Crystal, Case, Method, Remark, Result
splitting of chemisorbed CF2CCHCCF into adsorbed CCCHCCF2 and a fluorine adatom on Al-terminated θ-CuAl2(001), -, harmonic transition-state theory on optB88-vdW//rev-vdW-DF2, the same calculation in rev-vdW-DF2 missed its lab check on barriers; the saddle has no imaginary mode on a rigid slab; the saddle is mainly another motion than the bond's breaking, "log10 of the forward rate constant in s⁻¹ at 200 °C 11.4; log10 of the forward rate constant in s⁻¹ at 300 °C 11.6; log10 of the forward rate constant in s⁻¹ at 400 °C 11.7; lg(k_rev/s⁻¹) at 300 °C, site-normalised, unit coverages -6.3; base-10 logarithm of the reactive sticking coefficient at 300 °C 0.0"
bare Cu(111), "reaction [CH3S]* + Ru(EtCp)2 → EtCp* + [CH3S]Ru(EtCp)* (Ru(EtCp)2 = bis(ethylcyclopentadienyl)ruthenium) at a full inhibitor layer of methanethiol (bound by MeSH → CH3S* + ½ H2; 6.1 per nm²), 1.48 nm² cell, gas at 10 Pa", transition-state theory on optB88-vdW//r2SCAN+rVV10, "not checked against measurements; a lower path may exist; from a constrained structure, not a true saddle; with estimated vibrations", log10[k(250 °C)/s⁻¹] for the adsorbed precursor state reacting -3.8
gas-phase reaction [Ag(OMe)]2 → 2 Ag(OMe), -, ωB97M-V//PBE0-D3(BJ), not checked against measurements, enthalpy of dissociation at 298 K 181.3 kJ/mol; Gibbs free energy change of the reaction at 298 K and 1 bar 132 kJ/mol; Gibbs free energy change of the reaction at 500 K and 1 bar 97 kJ/mol; Gibbs free energy change of the reaction at 700 K and 1 bar 63 kJ/mol
hydroxyl-covered monoclinic HfO2(-111) with OH densities of 2.3 nm⁻² (terminal) and 2.3 nm⁻² (bridging), "F atom (in ClF, which has no bond to the surface; bonded to Cl; accepting an H bond from O) of reacted ClF3 (split into ClF2 (on Hf) and F (on Hf)), adsorption density 0.76 nm⁻²", r2SCAN ΔSCF on r2SCAN+rVV10 geometries, not checked against measurements; other products may be lower, "initial-state part of the F 1s shift (relative to F bonded to Cl in gaseous ClF3, the mean over its unlike such atoms) -1.21 eV"